DFT results

Crystal, Space group, Case, Theory, Remark, Result
gaseous Al(CH3CH(CH2)CH3)2(dmap), -, "10 Pa in 100 Pa of N2, dmap: 1-dimethylamino-2-propoxide", unimolecular rate theory on r2SCAN-D4//PBE0-D3(BJ), the same calculation in ωB97M-V missed its lab check on main-group rates, log10 of the total one-step unimolecular decomposition rate in s⁻¹ (100 °C) -9.2; log10 of the total one-step unimolecular decomposition rate in s⁻¹ (200 °C) -4.5; log10 of the total one-step unimolecular decomposition rate in s⁻¹ (300 °C) -1.4; log10 of the total one-step unimolecular decomposition rate in s⁻¹ (400 °C) 0.8; temperature at which the total one-step unimolecular decomposition rate reaches 0.01 s⁻¹ 275 °C
reaction MoH2Cp2(g) + 2 SiH3N(CH3)2(g) → MoSi2(s) + 2 CH3NCH2(g) + 5 C2H2(g) + 5 H2(g), -, -, CCSD(T) with measured sublimation enthalpies and rev-vdW-DF2's formation energy of the solid, -, reaction enthalpy at 298 K 9.80 eV
clean W(110) surface, -, "reaction C3H9Si* + H2O → C3H10OSi + H* at a full inhibitor layer of chlorotrimethylsilane (bound by SiMe3Cl → SiC3H9* + Cl*; 2.0 per nm²), at a gas pressure of 10 Pa, in a 1.48 nm² simulation cell", transition-state theory on optB88-vdW//r2SCAN+rVV10, r2SCAN+rVV10 missed its lab check on layers' densities and losses; with estimated vibrations, Arrhenius activation energy of desorption of the gaseous product (250 °C) 1.23 eV; log10 of the rate constant of desorption of the gaseous product in s⁻¹ (250 °C) 8.8
"adsorbed NH3 on the hydroxylated (-111) surface of monoclinic ZrO2, with 4.5 bridging OH groups per nm²", -, "coverage 0.75 × 10¹⁴ cm⁻², molecular state", r2SCAN+rVV10, not checked against measurements; a bond of the surface opens, adsorption energy (negative if bound) -1.26 eV
bcc Fe, Im-3m, Mn on Fe's site, DFT-PBEsol, the same calculation in RPBE missed its lab check, relaxation volume -0.2 Å³; slope of the formation energy with tensile biaxial strain in the (110) plane 3 meV/%; slope of the formation energy with tensile strain under uniaxial stress along [100] 1 meV/%
gaseous Hf(CH2SiMe3)Cl3, -, name: trichloro(trimethylsilylmethyl)hafnium, ωB97X-D3(BJ), -, Hirshfeld charge on the Hf atom 0.67 e; Hirshfeld charge on the trimethylsilylmethyl ligand -0.12 e; Hirshfeld charge on each Cl atom -0.18 e
gas-phase ion-pair formation e⁻ + MoCl4(NCMe) → MoCl3(NCMe)⁺ + Cl⁻ + e⁻, -, NCMe: acetonitrile, ωB97M-V//ωB97X-D3(BJ), not checked against measurements, thermochemical threshold energy at 0 K 6.81 eV
a-SiO2/a-InGaZnO4 stack, -, "Ga vacancy with added H (charge +1; spin moment 1 μB; 2.8 Å into the amorphous InGaZnO4 from the interface; nearest its centre are H at 0.7 Å, O at 1.5 Å and O at 1.9 Å) in a stack", PBEsol on HSE06 geometries, atoms' shifts narrowly missed their lab check; one small model of the interface; includes a wider rearrangement of the stack, "initial-state O 1s binding-energy shift caused by the defect (one atom 3.2 Å from the defect's centre) 0.38 eV; initial-state Ga 2p binding-energy shift caused by the defect (one atom 3.2 Å from the defect's centre, the lower in value of 2 sorts there) -0.21 eV; initial-state Ga 2p binding-energy shift caused by the defect (one atom 3.2 Å from the defect's centre, the higher in value of 2 sorts there) 0.09 eV; initial-state In 3d binding-energy shift caused by the defect (one atom 3.3 Å from the defect's centre) 0.18 eV; initial-state In 3d binding-energy shift caused by the defect (one atom 3.5 Å from the defect's centre) 0.76 eV; initial-state O 1s binding-energy shift caused by the defect (one atom 3.5 Å from the defect's centre, the 3rd highest in value of 3 sorts there) -0.01 eV"